Computed values

We ran r2SCAN on AlCu4Zr5 (P4/mmm) and found that its plasma energy is 3.09 eV, its RMS Fermi velocity is 3.37 ×10⁵ m/s, its resistivity–mean free path product (ρλ) is 19.5 ×10⁻¹⁶ Ω m², its minimum unscreened plasma frequency is 3.01 eV, its max. plasma freq. is 3.14 eV and its product of resistivity and electron mean free path along the most favourable axis is 18.2 ×10⁻¹⁶ Ω m².

When ZnPd4Ba2Sb3 (P-4m2) is calculated with r2SCAN, the bare intraband plasma frequency ħω_p is 3.90 eV, the smallest eigenvalue of the unscreened plasma frequency tensor is 2.78 eV, the first (lowest) plasmon energy is 11.91 eV, the localised surface plasmon Q factor (−ε_1/ε_2) for 633 nm light is 0.60, the absorptance averaged over the solar spectrum in the opaque limit is 45 % and the VLT (10 nm film) is 52 %.